Q: What does CCSD(T)//ωB97X-D3(BJ) give for the gas-phase dissociative electron attachment e⁻ + tBuSH → CH3C(CH2)(CH3)SH⁻ (as loosely held pieces) + H (parent molecule: tert-butanethiol) (remark: not checked against measurements)?
A: The thermochemical onset at 0 K is 2.01 eV.

Q: What does ωB97X-D3(BJ) give for gaseous MoO2Cl2(NHMe2) (name: dichloro(dimethylamine)dioxomolybdenum)?
A: The maximum Cl-Mo-N angle is 167 degrees, the smallest angle subtended at molybdenum by its chlorine and oxygen neighbours is 102 degrees, the maximum Cl-Mo-O angle is 125 degrees, the smallest angle subtended at molybdenum by its nitrogen and oxygen neighbours is 83 degrees, the maximum N-Mo-O angle is 86 degrees and the O–Mo–O interatomic angle is 109 degrees.

Q: What does ωB97M-V//ωB97X-D3(BJ) give for gaseous Ni(CO)(PF3) (name: carbonyl(trifluorophosphine)nickel)?
A: The proportion of C 2p character in the extra electron's orbital in the optimised anion structure is 34 %, the proportion of P 3p character in the extra electron's orbital in the optimised anion structure is 26 %, the proportion of O 2p character in the extra electron's orbital in the optimised anion structure is 11 %, the proportion of F 2p character in the extra electron's orbital in the optimised anion structure is 4 %, the fraction of the relaxed anion's excess-electron orbital outside the occupied free-atom shells is 19 % and the r.m.s. radius of the attached electron's orbital in the geometry-optimised anion is 2.3 angstrom.

Task: estimate the PBEsol on rescaled r2SCAN geometries (VASP) result for Al_Si at the (4,4) quadruple Shockley stacking fault (4SSF) on (0001) in hexagonal SiC (No. 186) (4H, Zhdanov symbol read toward the Si-face, q = -1, referenced to its hexagonal site in bulk on the low-energy side of the polar stacking fault) (remark: not checked against measurements; uncertain by about 0.01 eV from the potential step across the fault).
Answer: segregation energy E_seg (negative if favourable) in locally hexagonal stacking, 0.9 Å from the fault centre on the anion-face side 0.131 eV and site energy at 1.6 Å from the fault center toward the cation face (cubic stacking) 0.151 eV

Q: What does DD-r2SCAN give for the H_i-V_O associate in beta-Ga2O3 (No. 12) (O site, CN = 3 (Ga), d_avg = 1.91 Å, M = 1 μB (q = +2), 0 μB (q = +1), metastable at q = +1) (remark: one charge is never the lowest (negative U); the pair isn't bound at some charges; such values missed their lab check)?
A: The 0 K emission peak width (FWHM) for capture of a CBM electron by the +2 charge state is 0.50 eV.

Task: estimate the DFT (r2SCAN) result for a Zn atom (bonded to 4 O; 3.58 Å from the defect) at interstitial H (charge +1; as a hydroxyl; nearest metals Ga at 2.5 Å, Zn at 2.5 Å, Ga at 2.7 Å, Ga at 3.4 Å and In at 3.4 Å) in amorphous InGaZnO4 (cooled at 270 K/ps) (remark: such values missed their lab check; a learned potential made the glass).
Answer: C_Q(⁶⁷Zn) 40.3 MHz and quadrupole asymmetry parameter η 0.41

Q: What does ωB97M-V/SMD//B3LYP-D4 give for the OH⁻-induced splitting of the Si–Si linkage in Si(SiH3)(OH)2-SiH3 (a molecular model of silicon) in water with N(CH3)4⁺ present (3 additional explicit water molecules, 1 M preassociated etchant, associative pathway) (remark: this method missed its lab check)?
A: The electronic complexation energy (reactant complex minus separated reactants) is -87.6 kJ/mol, the TS1 electronic energy relative to the free reactants (Si-O bond forms) is -49.3 kJ/mol, the electronic energy of intermediate 1 (adduct) referenced to the infinitely separated reactants is -71.8 kJ/mol, the ΔE_el(TS2, Si–Si cleavage) vs. separated reactants is -74.9 kJ/mol, the ΔE_el(separated reactants → IM2, bond broken and new group on the central atom) is -96.7 kJ/mol and the electronic energy change from the separated reactants to transition state 3 (hydrogen transfer) is -82.2 kJ/mol.

Q: What does DFT (r2SCAN) give for Al0.75Sc0.25N with 16.7% cation-site La doping in the layered-hexagonal (h-BN-type) phase, layers held planar (fully relaxed, single Al28Sc12La8N48 SQS) (remark: not checked against measurements)?
A: The energy above the wurtzite phase is 188.7 meV per formula unit.